When InAl4As2Sb3 (Cm) is calculated with PBEsol, the reflectance (589 nm) is 40.24 %, the n at 589 nm is 4.333, the k at 589 nm is 0.751, the n at 193 nm is 0.866 and the k at 193 nm is 2.263. When double perovskite Sr2CoMoO6 (I4/m, no. 87) is calculated with PBEsol, the reflectance (589 nm) is 13.68 %, the n at 589 nm is 2.109, the k at 589 nm is 0.326, the n at 193 nm is 1.543 and the k at 193 nm is 0.971. We ran r2SCAN on β-Zn2V2O7 (C2/m) (remark: doubtful: two programs disagree under PBEsol) and found that its reflectance (589 nm) is 20.43 % and its k at 193 nm is 1.446. We ran rev-vdW-DF2 on Be substituting for Ge in hexagonal-diamond Ge (P63/mmc) (25% Be) and found that its reflectance (589 nm) is 24.72 %, its n at 589 nm is 2.260, its k at 589 nm is 1.175, its n at 193 nm is 1.022 and its k at 193 nm is 2.373. We ran PBEsol on stannite Cu2HgGeTe4 (I-42m) and found that its reflectance (589 nm) is 34.06 %, its n at 589 nm is 3.298, its k at 589 nm is 1.238, its n at 193 nm is 1.416 and its k at 193 nm is 2.093. When monoclinic TaSn$_3$Te$_4$S$_2$Se$_2$ (Pm, monoclinic) is calculated with r2SCAN+rVV10, the reflectance (589 nm) is 35.62 %, the n at 589 nm is 3.252, the k at 589 nm is 1.457, the n at 193 nm is 1.460 and the k at 193 nm is 2.307. We ran HSE06 on triclinic TlCrBF$_6$ (P1, triclinic) and found that its reflectance (589 nm) is 3.438 %, its n at 589 nm is 1.455, its k at 589 nm is 0.000, its n at 193 nm is 1.708 and its k at 193 nm is 0.128. When tetragonal Ca$_2$AgCu$_3$P$_4$ (P$\bar{4}$m2, tetragonal) is calculated with LDA, the reflectance (589 nm) is 43.56 %, the n at 589 nm is 3.401, the n at 193 nm is 1.504 and the k at 193 nm is 1.865.